Computed values

PBE+D3 run on monoclinic C3Si7 (Cm, #8), point defect V_Si (q = 0) (site 7 of 7), 30 atoms per supercell finished: N(E) within ~0.4 eV of E_F = 0.180 states/eV per atom
vdW-DF run on trigonal HfMoN2 (P3, #143) finished: N(E) within ~0.4 eV of E_F = 0.206 states/eV per atom
AM05 run on Ti4AlCN2 (P3m1), Mn substituting for Ti (site 6 of 8), 4.17% Mn (remark: doubtful) finished: N(E) within ~0.4 eV of E_F = 0.406 states/eV per atom
DFT (PBEsol) run on orthorhombic CGe3Si4 (Amm2, #38), point defect V_Ge (q = 0) (site 2 of 2), 32 atoms per supercell finished: N(E) within ~0.4 eV of E_F = 0.200 states/eV per atom
DFT (PBEsol) run on cubic HfW4Zr (F-43m, #216) finished: N(E) within ~0.4 eV of E_F = 0.483 states/eV per atom
WC run on tetragonal La3S2Te (I4/mmm, #139) finished: N(E) within ~0.4 eV of E_F = 0.541 states/eV per atom
r2SCAN meta-GGA run on tetragonal CMo2NTi2 (I-4m2, #119) finished: N(E) within ~0.4 eV of E_F = 0.686 states/eV per atom
AM05 run on tetragonal C2HfTa (P4/mmm, #123), point defect O_C (next to 2 Hf and 4 Ta), substituted fraction x = 1/16 finished: N(E) within ~0.4 eV of E_F = 0.259 states/eV per atom
DFT (PBE) run on PtPdSi2 (Pmc21), As substituting for Si (next to 4 Pd, 2 Pt and 2 Si), under +2.4% of biaxial strain in the (010) plane (on the ordered crystal's own axes), 25% As finished: N(E) within ~0.4 eV of E_F = 0.349 states/eV per atom
optB88-vdW run on Hf2ZrCN2 (I4mm) finished: N(E) within ~0.4 eV of E_F = 0.248 states/eV per atom
DFT (PBE) run on trigonal CHfMoN (P3m1, #156), point defect P_N, substituted fraction x = 1/9 finished: N(E) within ~0.4 eV of E_F = 0.379 states/eV per atom
PBE+D3(BJ) run on trigonal S2V (P-3m1, #164), point defect Sb_S, dopant: Sb, 25% finished: N(E) within ~0.4 eV of E_F = 0.677 states/eV per atom, spin polarisation near the Fermi level = 10.88 %, M_tot per cell = 0.835 Bohr magnetons, largest on-site spin moment = 0.421 Bohr magnetons